Simulation summary

| Compound | Symmetry | Case | Theory | Remark | Vacuum work function [eV] |
|---|---|---|---|---|---|
| Ag₂CrO₂ (silver chromium oxide) | - | (101̄0)-cut slab, ~10 Å thick, outermost Ag replaced by Cu | DFT-PBEsol | - | 4.4 |
| MgLaIrGe₂ (magnesium lanthanum iridium germanide) | I4̄m2 | (100)-oriented surface, 8.3 Å thick film | r2SCAN+SOC | - | 3.3 |
| indium(II) telluride | - | neutral V_In defect in a sheet, 36-atom simulation cell | DFT (LDA) | doubtful | 5.3 |
| intermetallic Zr₆MoAg(100) surface | C2/m | 9.3 Å thick film | DFT-r2SCAN | - | 3.9 |
| Ca₂RhN₂ (calcium rhodium nitride) | I4/mmm | (001)-oriented surface, 6.1 Å thick film | DFT-r2SCAN | - | 2.4 |
| intermetallic Pt₃AgCu₈ | - | (001)-cut slab, approx. thickness: 13 Å, orientation: {111} (parent cubic basis), substitution: Ir for outermost Cu | HISS | doubtful: the cells may differ in a second way, such as a distortion that only some of them made, so their differences needn't come from the stated change | 5.6 |
| intermetallic HfZrRuCo(110) surface | F4̄3m | 9.0 Å thick film | DFT-r2SCAN | - | 4.1 |
| ordered Zr₀.₆Ti₀.₄N(001) surface | I4/mmm | 11.1 Å thick film | HSE03 | doubtful | 2.0 |
| intermetallic MgTaRh₂(110) surface | P4/mmm | 10.7 Å thick film | DFT-HSE06 | - | 4.5 |
| Mn₂AuC (manganese gold carbide) | R3̄m | (112̄0)-oriented surface, 5.8 Å thick film | HSE03 | doubtful | 4.0 |
| Ti₂Co₃Ge (titanium cobalt germanide) | P6₃/mmc | (101̄0)-oriented surface, 4.2 Å thick film | DFT-HSE06 | - | 4.2 |
| ordered Ta₀.₅Nb₀.₅W(110) surface | P4/mmm | 11.3 Å thick film | r2SCAN+SOC | - | 4.8 |
| intermetallic ZrTiCu | - | (110)-cut slab, with a thickness of about 9 Å | DFT-PBEsol | - | 3.9 |
| intermetallic Mg₃YCu₃(0001) surface | P6₃/m | 6.5 Å thick film | DFT-HSE06 | - | 3.6 |
| MnHfSb₂ (manganese hafnium antimonide) | P3̄m1 | (101̄0)-oriented surface, 10.3 Å thick film | HSE12 | - | 4.9 |
| CN₂Nb₆(101̄0) surface | P3̄1m | 18.4 Å thick film | rev-vdW-DF2 | - | 3.9 |
| UMoC₂ (uranium molybdenum carbide) | Pnma | (001)-oriented surface, 16.5 Å thick film | r2SCAN+SOC | - | 4.8 |
| CHfNZr(100) surface | I4̄m2 | 4.6 Å thick film | DFT-PBEsol | - | 2.6 |
| intermetallic MgYRh(101̄0) surface | P6̄2m | 6.3 Å thick film | DFT-r2SCAN | - | 3.2 |
| intermetallic Rh₂CuAl(110) surface | Fm3̄m | 4.2 Å thick film | DFT-r2SCAN | - | 4.9 |
| intermetallic MgIn₂(101̄0) surface | P6̄2m | 9.7 Å thick film | DFT-PBEsol | - | 3.7 |
| platinum | - | (101̄0)-cut slab, with a thickness of about 10 Å | DFT-PBEsol | - | 5.6 |
| intermetallic Sr₃Ga₄(100) surface | Immm | 6.4 Å thick film | DFT-r2SCAN | - | 2.8 |
| cherepanovite (rhodium monoarsenide) | - | (100)-oriented surface, 14.1 Å thick film | WC | - | 5.0 |
| ordered Mg₀.₅Zn₀.₅Sc(110) surface | Fm3̄m | 9.7 Å thick film | DFT-r2SCAN | - | 3.9 |
| ordered Mg₀.₅Zn₀.₅Zr₂(110) surface | P4/mmm | 8.9 Å thick film | DFT-r2SCAN | - | 3.8 |
| La2In | Pnma | (001) surface, 14.6 Å film | DFT-r2SCAN | - | 3.2 |
| intermetallic YIr₄Ga₆ | - | (001)-cut slab, about 9 Å thick, orientation given in the ordered crystal's axes, with cadmium in place of the outermost gallium | DFT-PBEsol | - | 4.1 |
| ordered Hf₀.₅Ti₁.₅CN(112̄0) surface | R3m | 6.1 Å thick film | HSE12 | - | 3.2 |
| ScCr₂Te₄ (scandium chromium telluride) | C2/m | (110)-oriented surface, 11.3 Å thick film | TM | - | 4.7 |
| intermetallic Y₅CuGa₄(110) surface | P4/mmm | 9.8 Å thick film | DFT-PBEsol | - | 3.4 |
| Sc4Au3Sn | R-3m | (10-10) surface, 6.9 Å film | DFT-PBEsol | - | 3.6 |